{"formula": "Σ17 (410)[001] symmetric tilt grain boundary in bcc W", "xc": "r2SCAN", "remark": "this method missed its lab check", "excess energy of the grain boundary per unit area [J m⁻²]": 2.733, "area-normalised excess volume [Å]": 0.29}
{"formula": "the Σ7 (321)[-111] symmetric tilt grain boundary in bcc Fe", "xc": "PBEsol", "remark": "the same calculation in r2SCAN missed its lab check; the boundary has opposed moments", "excess energy of the grain boundary per unit area [J m⁻²]": 1.723}
{"formula": "Σ3 (111)[1-10] symmetric tilt grain boundary in CsCl-type NiAl", "xc": "PBEsol", "remark": "not checked against measurements", "excess energy of the grain boundary per unit area [J m⁻²]": 0.748}
{"formula": "(115)[1-10] symmetric tilt GB in C11b-structure MoSi2", "xc": "r2SCAN", "remark": "not checked against measurements", "excess energy of the grain boundary per unit area [J m⁻²]": 2.094, "area-normalised excess volume [Å]": 0.25}
{"formula": "asymmetric 22.6° grain boundary (13 -11 3)/(7 13 -9) (Σ13) in fcc Rh", "xc": "RPBE", "remark": "not checked against measurements", "excess energy of the grain boundary per unit area [J m⁻²]": 1.19}
{"formula": "the Σ3 (55-7)/(-1-13)[1-10] asymmetric tilt grain boundary in rock-salt MgO", "xc": "r2SCAN", "remark": "not checked against measurements", "excess energy of the grain boundary per unit area [J m⁻²]": 2.474, "excess volume normalized by grain boundary area [Å]": 0.94}
{"formula": "Σ59 (7-13)[11-2] symmetric tilt grain boundary in rock-salt TaC", "xc": "r2SCAN", "remark": "not checked against measurements", "excess energy of the grain boundary per unit area [J m⁻²]": 2.352, "area-normalised excess volume [Å]": 0.49}
{"formula": "Σ21 (541)[-111] symmetric tilt grain boundary in bcc Mo", "xc": "r2SCAN", "remark": "this method missed its lab check", "excess energy of the grain boundary per unit area [J m⁻²]": 1.944, "area-normalised excess volume [Å]": 0.18}
{"formula": "the (210) twin boundary in C54 TiSi2", "case": "with a the shortest axis and c the longest", "xc": "r2SCAN", "remark": "not checked against measurements", "excess energy of the grain boundary per unit area [J m⁻²]": 1.675, "area-normalised excess volume [Å]": 0.33}
{"formula": "the Σ21 (111) twist grain boundary in fluorite NiSi2", "xc": "RPBE", "remark": "not checked against measurements", "excess energy of the grain boundary per unit area [J m⁻²]": 0.658}
{"formula": "Σ57 STGB with boundary plane (558) and tilt axis [1-10] in bcc niobium", "xc": "PBEsol", "remark": "the same calculation in r2SCAN missed its lab check; may depend on the cell's size", "excess energy of the grain boundary per unit area [J m⁻²]": 0.872}
{"formula": "symmetric Σ19 [-111] tilt boundary on (532) planes in CsCl-type IrAl", "xc": "RPBE", "remark": "not checked against measurements; may depend on the cell's size", "excess energy of the grain boundary per unit area [J m⁻²]": 1.046}
{"formula": "Σ21 (4-21)[11-2] symmetric tilt grain boundary in diamond-cubic Si", "xc": "PBEsol", "remark": "not checked against measurements", "excess energy of the grain boundary per unit area [J m⁻²]": 0.666}
{"formula": "rutile SnO2 (111)[1-10] symmetric tilt grain boundary", "xc": "r2SCAN", "remark": "not checked against measurements", "excess energy of the grain boundary per unit area [J m⁻²]": 1.023, "excess volume normalized by grain boundary area [Å]": -0.01}
{"formula": "Σ5 (430)/(100)[001] asymmetric tilt grain boundary in CsCl-type RuAl", "xc": "r2SCAN", "remark": "not checked against measurements", "excess energy of the grain boundary per unit area [J m⁻²]": 1.413, "area-normalised excess volume [Å]": 0.27}
{"formula": "(20-23) twin boundary in TaN with the WC structure", "xc": "PBEsol", "remark": "not checked against measurements; a lower structure may exist", "excess energy of the grain boundary per unit area [J m⁻²]": 2.465}